Simulation summary

DFT (r2SCAN) run on MgNi2Pd9Te2 [Pm] finished: calculated energy gap = 0.00 eV
r2SCAN+rVV10 run on Y2Mn3P4 [Cmc21] finished: formation energy = -1.09 eV/atom
DFT (r2SCAN) run on NiPtAl [Pnma] finished: magnetization M = 0.00 μ_B/atom
r2SCAN+U run on La3Mg4Sb5O21 [P1], (111) slab finished: specific surface energy = 1.43 J/m²
r2SCAN+rVV10 run on TiAgAu2P5 [Pmmm] (remark: the magnetic order is undecided) finished: magnetization M = 0.03 μ_B/atom
r2SCAN+rVV10 run on CsRb2TlAt4 [R-3m] finished: cell volume per atom = 51.8 Å^3/atom
r2SCAN+rVV10 run on Hg3As4O12Br2 [P-1] finished: modulus of elasticity in shear = 25 GPa, modulus of elasticity in tension = 62 GPa
DFT (r2SCAN) run on NiMoN2 [P63/mmc] finished: mass per unit volume = 6.94 g cm⁻³, E_coh per atom = 5.13 eV/atom, density of states at the Fermi level = 0.536 per eV per atom
DFT (r2SCAN) run on Ba2CaIrO6 [Fm-3m] finished: bulk modulus B_0 = 122 GPa
r2SCAN+rVV10 run on BiCuSe2 [P3m1] finished: mass per unit volume = 7.41 g cm⁻³, energy above the convex hull of competing phases = 26 meV/atom, E_coh per atom = 3.33 eV/atom
HSE06 fit to orders run on CrVO4-type titanium(III) phosphate, transition: Néel finished: T_N^MF (HSE06, energy mapping) = 115 K, θ_CW (HSE06, fit to magnetic configurations) = -116 K, magnon bandwidth from HSE06 energy mapping = 60 meV, magnon velocity from HSE06 energy mapping = 28.8 km/s
DFT (r2SCAN) run on CoNi2Ge2 [P212121] finished: magnetization M = 0.00 μ_B/atom
DFT (r2SCAN) run on NaGa3Si2N6 [P31m] finished: cell volume per atom = 10.9 Å^3/atom
r2SCAN+rVV10 run on YTaF8 [C2/c] finished: mass per unit volume = 4.70 g cm⁻³, energy above the convex hull of competing phases = 39 meV/atom, E_coh per atom = 5.85 eV/atom
r2SCAN+U+rVV10 run on SnMoO4 [P213], no spin finished: cell volume per atom = 15.6 Å^3/atom
DFT (r2SCAN) run on Ir2Si3 [P21/c] finished: cell volume per atom = 16.0 Å^3/atom
r2SCAN+U+rVV10 run on CoSnF7 [P-1] finished: mass per unit volume = 4.86 g cm⁻³, energy above the convex hull of competing phases = 16 meV/atom
DFT (r2SCAN) run on In2HfO5 [C2/c] finished: magnetization M = 0.00 μ_B/atom
DFT (r2SCAN) run on YCu2 [Imma] finished: formation energy = -0.25 eV/atom
DFT (r2SCAN) run on Sm5Co7BH9 [P4/nmm] finished: bulk modulus B_0 = 94 GPa
DFT (r2SCAN) run on Ti3OsIr [I4mm] finished: modulus of elasticity in shear = 110 GPa, modulus of elasticity in tension = 283 GPa
DFT (r2SCAN) run on C14 CeOs2 [P63/mmc] finished: bulk modulus B_0 = 217 GPa
DFT (r2SCAN) run on SrAl2ZrO6 [P-1] finished: formation energy = -3.42 eV/atom
DFT (r2SCAN) run on Nb6Mn6Zn2GeSi3 [P-6], (0001) slab finished: specific surface energy = 2.24 J/m²
DFT (r2SCAN) run on Fe5Si3 [I41/amd] finished: maximum on-site magnetic moment = 2.93 μB, μ_0M = 0.58 T, magnitude of the spin polarisation of the Fermi-level density of states = 61 %, energy of the lowest non-ferromagnetic order relative to the ferromagnetic state = 16 meV per magnetic atom; vs observed: Fe5Si3 (Mn5Si3 type, P63/mcm): ordered moment 1.05 μB (for Fe, one of two inequivalent Fe sites); Fe5Si3 (P63/mcm): saturation magnetisation 0.75 T
DFT (r2SCAN) run on TiMo2Fe [F-43m] finished: maximum on-site magnetic moment = 2.11 μB, μ_0M = 0.00 T, magnitude of the spin polarisation of the Fermi-level density of states = 0.00 %, energy of the lowest non-ferromagnetic order relative to the ferromagnetic state = -4 meV per magnetic atom
DFT (r2SCAN) run on Ti6Ge [Cmcm] finished: calculated energy gap = 0.00 eV
DFT (r2SCAN) run on Au2Hf2O5 [P4/mbm] finished: magnetization M = 0.00 μ_B/atom
DFT (r2SCAN) run on Ag3PdGaO4 [P21/m] finished: formation energy = -0.80 eV/atom
DFT (r2SCAN) run on InAlN2 [Pna21] finished: calculated energy gap = 2.04 eV; vs observed: Al0.5In0.5N (alloy, wurtzite, P63mc): optical gap 2.56 eV (film, sputtered on sapphire, degenerate n-type 10^20-10^21 cm-3, Burstein-Moss shifted)
DFT (r2SCAN) run on Li2YMn2Zr2N6H [Cm], (131) slab finished: specific surface energy = 1.05 J/m²
r2SCAN+rVV10 run on RuTaO5 [C2] finished: magnetization M = 0.00 μ_B/atom